{"formula": "WPd12", "sg": "Im-3", "case": "neutral C interstitial (C_i), 26-site supercell", "xc": "OFR2", "DOS within ~0.4 eV of EF [states/eV per atom]": 0.936}
{"formula": "TaZrS4", "sg": "P2/m", "case": "neutral S-site vacancy (V_S) (next to 1 Ta and 2 Zr), 24-site supercell", "xc": "LDA", "DOS within ~0.4 eV of EF [states/eV per atom]": 0.447}
{"formula": "Sc3TiIr4", "sg": "P4/mmm", "xc": "LDA", "DOS within ~0.4 eV of EF [states/eV per atom]": 0.525}
{"formula": "CsCl-type CoSi", "sg": "Pm-3m", "case": "In substituting for Co, 1 in 16", "xc": "r²SCAN+rVV10", "DOS within ~0.4 eV of EF [states/eV per atom]": 0.507, "near-EF spin polarization [%]": -49.76, "total spin moment per cell [μ_B]": 10.95, "highest spin moment of any atom [μ_B]": 0.916}